DFT results

According to r2SCAN, harmonic, Ba2PdSi (P21/m) has a min ω<sub>opt</sub>(Γ) (r2SCAN, < 0 if imaginary) of 32 cm-1, an ω<sub>max</sub>(Γ) (r2SCAN, no LO-TO splitting) of 278 cm-1, a lowest cell-doubling phonon frequency (r2SCAN, negative if imaginary) of 12 cm-1, a largest imaginary phonon frequency (r2SCAN, given as negative, 0 if none) of 0 cm-1, an upper limit of the r2SCAN phonon spectrum of 295 cm-1 and an avg. phonon freq. (DFT, r2SCAN) of 109 cm-1. According to DFT (r2SCAN), YRh<sub>6</sub>As<sub>4</sub> (P-6m2) has a B<sub>0</sub> of 194 GPa.